Simulation summary

MnBa2Br6 (P21/c) was studied in r²SCAN+U+rVV10, where its me* along b equals 1.5 m_0, its electron mass 3° off the a-axis equals 3.1 m_0 and its effective electron mass at 3° to the ab-plane normal equals 5.9 m_0.
Within r²SCAN with spin–orbit coupling, RuInSr2O6 (C2/m) is found to have a magnetic anisotropy constant K of 0.17 MJ/m³ and an E_MCA of 0.14 meV per magnetic atom.
Within r²SCAN+U+rVV10, Au2MnI4 (I-42m) is found to have a shortest Mn–I distance of 2.73 Å and a shortest Au–I distance of 2.78 Å.
Pu2RbCl5 (I4/mcm) was studied in r²SCAN+U, where its magnetic moment equals 1.50 Bohr magnetons per atom.
Within r²SCAN, luzonite-type Ga3InAs4 is found to have an Eg (r2SCAN, no SOC) of 0.64 eV. Experimentally, In0.25Ga0.75As (alloy, F-43m) has a band gap of 1.18 eV (film, strained on GaAs, optical measurement).
Within r²SCAN, SnZn2Ag2 (P4/mbm) is found to have a Sn 5p orbital occupancy per atom of 2.9 and a Sn 5p-band center vs. EF (occupied states) of -3.71 eV.
MgCaBaSbAs (Cmc21) was studied in r²SCAN+rVV10, where its principal EFG component Vzz at the Ba site equals -3.14 ×10²¹ V/m², its η of the EFG at Ba equals 0.14, its Ba NQCC (absolute value) equals 17.9 MHz, its position of the highest-frequency peak in the barium NQR spectrum equals 8.99 MHz, its principal EFG component Vzz at the Ca site equals 1.49 ×10²¹ V/m² and its η of the EFG at Ca equals 0.66.
Within r²SCAN, Ga6CuRh5 (Immm) (remark: metallic, and in good metals electrons carry most of the heat) is found to have a ratio of bulk to shear moduli (K/G) of 4.64, a longitudinal wave speed cL of 4.91 km s⁻¹, a speed of sound (transverse waves) of 2.01 km s⁻¹, a mean sound speed of 2.27 km s⁻¹, a Debye temperature TD of 284 K and a lower limit of lattice thermal conductivity of 0.88 W m-1 K-1.
Rb3GdP2O8 (P-3m1) was studied in HSE06, where its calculated band gap equals 6.42 eV.
Within r²SCAN, GaNb5B2 (I4/mcm) is found to have an average interband ε₂ between 800 and 2500 nm of 39.
Within HSE06, HgMgS2 (P-4m2) is found to have a calculated lowest direct bandgap of 2.08 eV, a calculated band gap in the presence of spin-orbit coupling of 2.07 eV and a calculated direct gap Eg,dir with spin-orbit coupling included of 2.07 eV.
GaRuNb (P63/mmc) was studied in r²SCAN, where its density of states at the Fermi level equals 0.52 per eV per atom.